Simulation summary

* amorphous SiO2 with 4.1 OH per nm², MoCl5 adsorbed on a full inhibitor layer of butylphosphonic acid (bound by BuPO3H2 + OH* → PC4H10O3* + H2O; 3.4 per nm²), 1.45 nm² cell: transition-state theory on optB88-vdW//r2SCAN+rVV10 (remark: not checked against measurements; one patch of a glass that a learned potential made; the slab has a lower form; with estimated vibrations) Arrhenius activation energy of molecular desorption (400 °C) 0.71 eV, log10 of the rate constant of molecular desorption in s⁻¹ (250 °C) 9.7, log10 of the rate constant of molecular desorption in s⁻¹ (400 °C) 11.2, log10 of the rate constant of molecular desorption in s⁻¹ (550 °C) 12.2
* non-crystalline Si₃N₄ with 4.3 surface NH₂ and 4.3 surface NH per square nanometer, tricarbonyl(cycloheptatriene)molybdenum adsorbed on a full inhibitor layer of acetic acid (bound by AcOH + NH2* → C2H3O2* + NH3; 4.3 per nm²), less one molecule per cell,, slab cell with a surface area of 1.16 nm²: transition-state theory on ωB97M-V//r2SCAN+rVV10 (remark: not checked against measurements; one patch of a glass that a learned potential made; the slab has a lower form; with estimated vibrations) Arrhenius activation energy of molecular desorption (250 °C) 0.84 eV, log10 of the rate constant of molecular desorption in s⁻¹ (150 °C) 7.9, log10 of the rate constant of molecular desorption in s⁻¹ (250 °C) 9.8, log10 of the rate constant of molecular desorption in s⁻¹ (350 °C) 11.1